Mg1 S3 Zn2 [P3m1]; r2SCAN; lowest optical phonon at the zone centre (negative if imaginary) 40.23 cm⁻¹
ordered Ge₀.₇₅Si₀.₂₅ [Pmma]; SevenNet-l3i5 (machine-learned potential) (remark: without LO-TO splitting); highest zone-center phonon 347 cm⁻¹
Cd5 Mg1 Te6 [C222], [010]–[001] shear strain: +3%; AM05; energy relative to the unstrained cell 1.739 meV/atom; shear stress 0.544 GPa
Ca2SeTe [R-3m]; WC; calculated smallest direct gap 2.375 eV
Al3 Ru5 [P-6m2]; PET-OMAD-S (machine-learned potential); lowest optical phonon at the zone centre (negative if imaginary) 53.87 cm⁻¹
S2 Se1 Te1 Ti2 [P3m1], at the lattice parameters of Zr₂S₂SeTe; rVV10 (remark: without LO-TO splitting); highest zone-center phonon 274 cm⁻¹
FeSi-type PtAl, ε_[111] = +3.6%, uniaxial; HISS; lowest optical phonon at the zone centre (negative if imaginary) 93.05 cm⁻¹
Al4 Ga3 Sr2 Zn1 [P-4m2], at the lattice parameters of La₂ZnGa₃Al₄; PBEsol; phonon-limited resistivity at 300 K 23 μΩ cm
As1 Zr2 [P4/nmm]; LDA; calculated band gap 0.0 eV
Cd1 Pb1 Sb4 Sn2 [I-4], (001)-plane biaxial strain: +1.6%; PET-OMat-S (machine-learned potential); volume 40 Å³ per atom
Ca1 La2 N1 Pt1 [P4/mmm]; HISS; calculated band gap 0.0 eV
Nb1 O1 [P-6m2]; r2SCAN; density of states within about 0.2 eV of the Fermi level 0.479 states/eV per atom; mean Fermi velocity 6.512 10⁵ m/s
Ga1 Li3 [Fm-3m], -3.6% (110) biaxial strain, out-of-plane dimension fixed; HSE06; density of states within about 0.2 eV of the Fermi level 0.323 states/eV per atom; mean Fermi velocity 9.736 10⁵ m/s; energy relative to the unstrained cell 9.590 meV/atom; mean in-plane stress, positive in tension -3.072 GPa
ordered ZnS₀.₅Te₀.₅ [P3m1], (11-20)-plane biaxial strain: -1.2%; PBEsol; volume 23 Å³ per atom
SrGe3Si [I4mm]; MS-PBEl; formation energy -0.1 eV per atom
HfTi3Zn2 [P4mm], on the lattice of HfTi3Cu2; vdW-DF-cx; calculated band gap 0.0 eV
La2CuO2 [I4/mmm], on the lattice of La2ZnO2; HSE06; calculated band gap 0.0 eV
InGa5AlP7 [R3m]; TASK; calculated band gap 2.1 eV
Hf1 Ni2 Pt4 Zr1 [I4/mmm]; LDA; calculated band gap 0.0 eV
Mg1 N4 Ni1 Th2 [Pmm2]; r2SCAN; density of states within about 0.2 eV of the Fermi level 0.199 states/eV per atom
Ag2O3 [Fdd2]; WC; formation energy -0.1 eV per atom; vs measured: formation enthalpy 33.9 kJ/mol (298 K)
InGa5N4As2 [P1]; HSE06; volume 15 Å³ per atom
Bi1 La3 S3 [C2/m]; HISS; calculated band gap 1.5 eV
ZrTi4MoN6 [P3m1]; PET-OMAD-S (machine-learned potential); elastic constant C44 180.2 GPa; Poisson's ratio (Hill average) 0.287; longitudinal speed of sound in a polycrystal 8.214 km/s; transverse speed of sound in a polycrystal 4.492 km/s; elastic Debye temperature 697.5 K
Cd2 Ni1 Rh1 [P4/mmm]; HSE06 (remark: without LO-TO splitting); highest zone-center phonon 219 cm⁻¹
Hf3TaCN3 [Pmm2]; PET-OMAD-S (machine-learned potential); formation energy -1.6 eV per atom
Mn2SnTe4 [Cmmm]; PBEsol (remark: not the ground state); transverse speed of sound in a polycrystal 1.901 km/s; elastic Debye temperature 213.5 K
MgPtSi [F-43m]; PET-OMAD-S (machine-learned potential); shear modulus (Hill average) 26.56 GPa; Young's modulus (Hill average) 74.05 GPa; elastic constant C11 154.1 GPa; elastic constant C12 97.98 GPa; elastic constant C44 25.60 GPa; Poisson's ratio (Hill average) 0.394
Au2CuSbSe4 [I-42m], at 2 GPa; r²SCAN+SOC; calculated band gap 0.0 eV
B3 W2 [Imm2]; revTPSS; density of states within about 0.2 eV of the Fermi level 0.265 states/eV per atom
ordered Ba₀.₅Ca₀.₅Eu₂ [P4/mmm]; PBEsol+U; magnetic moment 5.1 μB per atom
TiMo4Al3 [I4/mmm]; AM05 (remark: doubtful: it includes the strain energy of another functional's geometry); formation energy -0.1 eV per atom